At the r2SCAN+U+rVV10 level, CrRbH$_2$F$_6$ in C2/c shows a magnetisation of 0.27 T. At the r2SCAN+U level, UGdBa$_2$O$_6$ in Fm-3m shows a magnetisation of 0.55 T.